Q: What does DFT (r2SCAN) give for a neutral Li_i center in orthorhombic AlIn4P4Sb (Imm2) (supercell size: 30 atoms)?
A: The greatest distance moved by any host atom is 0.159 angstrom.

Q: What does DFT-PBEsol give for a neutral Ge interstitial in La3Pt4Ge2 (C2/m) (27-atom cell)?
A: The greatest distance moved by any host atom is 1.363 angstrom.

Q: What does DFT (r2SCAN) give for a neutral He_i center in tetragonal mercury tin arsenide (HgSnAs2) (I-42d) (supercell size: 32 atoms)?
A: The greatest distance moved by any host atom is 0.158 angstrom.

Q: What does DFT (r2SCAN) give for a neutral In vacancy (12-fold site) in Y5RuIn4 (P4/mmm) (40-atom cell)?
A: The greatest distance moved by any host atom is 0.152 angstrom.

Q: What does DFT (r2SCAN) give for a neutral W vacancy in Ti2WCu (P4/mmm) (32-atom cell)?
A: The greatest distance moved by any host atom is 0.092 angstrom.

Task: estimate the DFT (r2SCAN) result for a neutral P_i center in tetragonal yttrium ruthenium nickel phosphide (Y2RuNi3P4) (P-4m2) (supercell size: 30 atoms).
Answer: greatest distance moved by any host atom 0.889 angstrom

Q: What does DFT (r2SCAN) give for a neutral Ag interstitial in Sr2CaAg2 (P4/mbm) (30-atom cell)?
A: The greatest distance moved by any host atom is 0.458 angstrom.

Task: estimate the DFT (r2SCAN) result for a neutral N_i center in orthorhombic Ru-Pt-Al compound Ru2PtAl3 (Cmmm) (supercell size: 24 atoms).
Answer: greatest distance moved by any host atom 0.290 angstrom

Task: estimate the DFT (r2SCAN) result for a neutral In_i center in monoclinic indium gallium aluminum antimonide (InGa4AlSb6) (P2) (supercell size: 24 atoms).
Answer: greatest distance moved by any host atom 2.955 angstrom

Q: What does DFT (r2SCAN) give for a neutral Ba_i center in tetragonal Ba-Ca-Au-Sn compound Ba2CaAu3Sn4 (P-4m2) (supercell size: 30 atoms)?
A: The greatest distance moved by any host atom is 1.231 angstrom.

Q: What does DFT (r2SCAN) give for a neutral Bi_i center in trigonal ruthenium bismuth oxide (Ru2BiO6) (P-31m) (supercell size: 27 atoms)?
A: The greatest distance moved by any host atom is 2.163 angstrom.

Q: What does DFT (r2SCAN) give for a neutral C interstitial in Si11C (P-4m2) (48-atom cell)?
A: The greatest distance moved by any host atom is 0.671 angstrom.

Task: estimate the DFT-PBEsol result for a neutral H_i center in tetragonal gold copper tin telluride (Au2CuSnTe4) (I-42m) (supercell size: 32 atoms).
Answer: greatest distance moved by any host atom 0.212 angstrom

Task: estimate the DFT (r2SCAN) result for a neutral Cu_i center in trigonal barium indium vanadium fluoride (BaInVF6) (P3m1) (supercell size: 27 atoms).
Answer: greatest distance moved by any host atom 0.849 angstrom

Task: estimate the DFT (r2SCAN) result for a neutral Sn_i center in tetragonal barium magnesium tin germanide (Ba2Mg4Sn3Ge) (P-4m2) (supercell size: 30 atoms).
Answer: greatest distance moved by any host atom 1.570 angstrom

Task: estimate the DFT (r2SCAN) result for a neutral V_Sr center in cubic strontium iridium oxide (Sr2Ir2O7) (Fd-3m) (supercell size: 44 atoms).
Answer: greatest distance moved by any host atom 0.287 angstrom

Task: estimate the DFT (r2SCAN) result for a neutral B interstitial in Sc4BBrCl4 (C2/m) (30-atom cell).
Answer: greatest distance moved by any host atom 0.600 angstrom

Task: estimate the DFT (r2SCAN) result for a neutral Bi_i center in tetragonal strontium bismuth fluoride (Sr2BiF2) (I4/mmm) (supercell size: 25 atoms).
Answer: greatest distance moved by any host atom 1.376 angstrom

Q: What does r²SCAN+rVV10 give for a neutral Kr_i center in triclinic thallium tin trichloride (P-1) (supercell size: 30 atoms)?
A: The greatest distance moved by any host atom is 1.768 angstrom.

Task: estimate the DFT (r2SCAN) result for a neutral O interstitial in Ag5InF8 (I-4) (28-atom cell).
Answer: greatest distance moved by any host atom 0.747 angstrom

Task: estimate the DFT (r2SCAN) result for a neutral O_i center in monoclinic titanium vanadium oxide (Ti2VO5) (C2/c) (supercell size: 32 atoms).
Answer: greatest distance moved by any host atom 2.008 angstrom

Q: What does DFT (r2SCAN) give for a neutral B_i center in tetragonal scandium rhodium phosphide (Sc2Rh5P2) (P4/mmm) (supercell size: 36 atoms)?
A: The greatest distance moved by any host atom is 0.305 angstrom.

Task: estimate the DFT (r2SCAN) result for a neutral V_Au center in trigonal Mg-Au-Ag compound Mg4Au2Ag3 (P-3m1) (supercell size: 36 atoms).
Answer: greatest distance moved by any host atom 0.349 angstrom

Task: estimate the DFT-PBEsol result for a neutral B_i center in orthorhombic cobalt nickel indium antimonide (CoNiInSb) (Pmma) (supercell size: 32 atoms).
Answer: greatest distance moved by any host atom 0.560 angstrom

Task: estimate the DFT (r2SCAN) result for a neutral Li_i center in α-B2CaH8 (Fddd) (supercell size: 44 atoms).
Answer: greatest distance moved by any host atom 0.408 angstrom

Q: What does DFT (r2SCAN) give for a neutral La_i center in triclinic Ge2La6STe3 (P-1) (supercell size: 36 atoms)?
A: The greatest distance moved by any host atom is 0.403 angstrom.

Q: What does DFT (r2SCAN) give for a neutral Sc_i center in monoclinic As3PS2Sc6 (C2/m) (supercell size: 36 atoms)?
A: The greatest distance moved by any host atom is 0.484 angstrom.

Task: estimate the DFT (r2SCAN) result for a neutral Te interstitial in Y6ZnTe3S2 (C2/m) (36-atom cell) (remark: doubtful: a label or description may not fit the structure that was computed).
Answer: greatest distance moved by any host atom 3.995 angstrom

Q: What does DFT (r2SCAN) give for a neutral C_i center in hexagonal zirconium chromium germanide (ZrCr6Ge6) (P6/mmm) (supercell size: 39 atoms)?
A: The greatest distance moved by any host atom is 0.488 angstrom.

Task: estimate the DFT (r2SCAN) result for a neutral O_i center in orthorhombic Ti-Pt-Pd compound Ti2PtPd (Cmmm) (supercell size: 32 atoms).
Answer: greatest distance moved by any host atom 0.339 angstrom

Q: What does DFT (r2SCAN) give for a neutral Cd interstitial in Cd6S5Se (Pmmm) (24-atom cell)?
A: The greatest distance moved by any host atom is 0.506 angstrom.

Q: What does DFT (r2SCAN) give for a neutral K_i center in trigonal Cl6GeKV (P312) (supercell size: 27 atoms)?
A: The greatest distance moved by any host atom is 0.252 angstrom.